Calculated properties

reaction Ni(CH2CHCH2)(Cp)* → Ni(Cp)* + CH2CHCH2* on Si-terminated NiSi2(111) precovered with 2.6 N(CH3)2 per nm², supercell area of 1.15 nm²
functional: harmonic transition-state theory on RPBE//rev-vdW-DF2
remark: may be too fast, as any rise to the separated fragments isn't counted; the reactant is unbound in this method, so this means little
log10 of the rate constant of the forward reaction in s⁻¹ at 200 °C: 10.4
log10 of the rate constant of the forward reaction in s⁻¹ at 300 °C: 11.0
log10 of the rate constant of the forward reaction in s⁻¹ at 400 °C: 11.4

polar o-HfO2 with 6.25% of the cations replaced by Ba and 3.12% of the O sites left vacant as compensation, (111) film, equibiaxial strain -2%, one SQS realization, cell contents Hf30Ba2O62
functional: PBEsol
remark: not checked against measurements
average clamped static dielectric constant: 23.1
through-thickness static dielectric constant at fixed strain: 27.2
average high-frequency dielectric constant ε∞: 5.10
static dielectric tensor component ε11 at fixed strain, with 1 along the long axis a: 21.0
static dielectric tensor component ε22 at constant strain: 22.1
low-frequency dielectric constant along [001], the polar axis, at constant strain: 26.1

HfC [Fm-3m], Re migration by the vacancy mechanism, on Hf's site, paired with a vacancy of Hf
functional: RPBE on r2SCAN geometries
remark: not checked against measurements; a lower path may be missing; activation energies built on it missed their lab check
migration barrier in all three dimensions: 5.19 eV
highest transition-state energy among the impurity hops, referenced to the ground-state impurity–vacancy complex: 5.12 eV

elementary step MoO2I* → MoOI* + O* on O-covered Mo(110) with 6.2 preadsorbed O atoms per nm², supercell area of 1.12 nm²
functional: r2SCAN+rVV10//rev-vdW-DF2
remark: the same calculation in rev-vdW-DF2 missed its lab check on clean surfaces' barriers; the layer rearranges into a higher form than its reference, and a lower one may exist
barrier height from the adsorbed reactant to the transition state: 0.51 eV

NiAl [Pm-3m], randomly placed Ti atoms on Al sites, 6.1 per 100 lattice sites, or 12% of the Al sites, atoms at rest, averaged over directions
functional: r2SCAN + Kubo-Greenwood on PBEsol geometries
ρ0: 39.9 μΩ-cm
residual resistivity per unit defect concentration: 6.5 μΩ cm per % of sites

the reaction Ir(C2H4)2(acac)* → Ir(C2H4)2* + acac* on Ir(211) precovered with 7.7 CO per nm², 1.82 nm² cell, acac: acetylacetonate
functional: harmonic transition-state theory on RPBE//rev-vdW-DF2
remark: the barrier may be too high, as the path starts above the reactants' lowest state; DFT didn't follow the whole path; may be too fast, as any rise to the separated fragments isn't counted; the reactant is unbound in this method, so this means little
log10 of the rate constant of the forward reaction in s⁻¹ at 200 °C: 4.0
log10 of the rate constant of the forward reaction in s⁻¹ at 300 °C: 5.6
log10 of the rate constant of the forward reaction in s⁻¹ at 400 °C: 6.7

reaction Rh(acac)(cod)* → Rh(CH3C(O)CHC(CH2)O)(cod)* + H* on Rh(111) precovered with 7.6 O per nm², 1.57 nm² cell, acac: acetylacetonate, cod: 1,5-cyclooctadiene
functional: optB88-vdW//rev-vdW-DF2
remark: the same calculation in rev-vdW-DF2 missed its lab check on clean surfaces' barriers; the layer has a lower arrangement that the search missed; the layer rearranges into a higher form than its reference, and a lower one may exist; the search may have missed a lower arrangement of the layer; any barrier to entering the layer is left out
transition-state energy relative to the gas-phase reactant: -0.88 eV

interstitial F at the coincidence interface of B20 CoSi(001) with bcc Ta(110), Γ = 1/1.15 atoms/nm², 6:15 interface supercell, twisted by 1°, Ta lattice strained 2.7% and -3.2%
functional: PBEsol
remark: not checked against measurements; an idealized interface, with no sites tried inside the Ta; the interface was relaxed in a higher electronic state
E_seg,min (bulk interstitial reference in CoSi, negative = bound): -4.93 eV

amorphous oxide of In and Zn in the atomic ratio 2:1, O atom (bonded to 2 In and 2 Zn; to 3 In without the defect; 3.12 Å from the defect) at an O vacancy (charge +2; the missing O was bonded to 2 In and 1 Zn; nearest metals In at 2.4 Å, Zn at 2.6 Å, In at 2.8 Å, In at 3.0 Å and In at 3.1 Å)
functional: LAK on r2SCAN geometries
remark: such values missed their lab check; a learned potential made the glass
¹⁷O NMR quadrupolar coupling parameter C_Q: 2.23 MHz

P_W in free-standing monolayer 2H-WSe2
functional: HSE06
upper limit of the stable charge-state range: 1 e
q_min (stable charge states): -1 e

diffusion of the interstitial Cu along the Σ13 (31-40) twin boundary in WC-type TaN
functional: RPBE
remark: not checked against measurements; a path might leave an antisite behind
lowest activation energy for migration along the boundary minus that in the bulk: -1.63 eV
migration barrier in the easiest direction minus the bulk's, plus the segregation energy: -7.05 eV

quartz (SiO2) [P3221, #154], Na(i)–Hf(Si) complex, charge 0, spin 1/2, about C1 symmetry, nucleus: Si with 4 O at 1.58 to 1.64 Å, 3.52 Å from the atom with the most spin
functional: HSE06
remark: this charge is never the stable one; the isotropic part lacks core polarization
isotropic hyperfine constant a(²⁹Si): -7.67 MHz
axial component b of the ²⁹Si hyperfine tensor (A∥ = a + 2b): -0.75 MHz

thermal Ru(Me-amd)2(CO)2/CH3CH2I/H2 ALD process for Ru on Ru(0001), doses: 10 Pa for 2 s then 100 Pa for 10 s then 100 Pa for 10 s, with 5 s purges, Me-amd: N,N'-dimethylacetamidinate
functional: a mean-field microkinetic model on r2SCAN+rVV10//rev-vdW-DF2 (worse than guessing on published processes)
remark: this model missed its lab check; the precursor already loosens a ligand as it lands; the model has no sink for the precursor's carbon, so any that stays limits growth; self-limited growth, with solid C favoured
net growth per cycle (GPC) of Ru at 200 °C: 0.21 atoms/nm²

Si(100)-2×1 with the dangling bond of every dimer atom saturated by one H, etch step (*Si)2(*SiH)Si• + XeF2(g) → (*Si)2(*SiH)SiF + XeF(g) (the dangling bond taking F from XeF2), cell area 1.18 nm²
functional: r2SCAN+rVV10
remark: this method missed its lab check on barriers; no saddle was found; semilocal DFT tends to lower or remove radicals' barriers
kinetic barrier from the starting point of the reaction pathway: 0.00 eV

gas-phase dissociative electron attachment e⁻ + P(NH2)(NHtBu)2 → P(NHtBu)2 + NH2⁻
functional: ωB97M-V//ωB97X-D3(BJ)
remark: not checked against measurements
thermochemical reaction threshold ΔE(0 K): 2.80 eV

BSG dielectric containing four boron atoms per 15 silicon atoms (represented by Si30B8O72), reaction Si-O + H2 → Si-H + H-O of one molecule with one Si-O bond, at one typical 1.63 Å bond of the attacked SiO4 unit, leaving O shared by 2 Si with a bond angle of 124°, product-state values
functional: r2SCAN+rVV10
remark: the glass is a bond-switching model
Si–O distance (attacked atom to leaving atom): 3.57 Å
internuclear distance r between the target silicon and the molecule's hydrogen atom that attacks it: 1.46 Å
internuclear distance r between the attacking and transferred H atoms of the molecule: 2.99 Å
d(O_leaving–H_transferred): 0.96 Å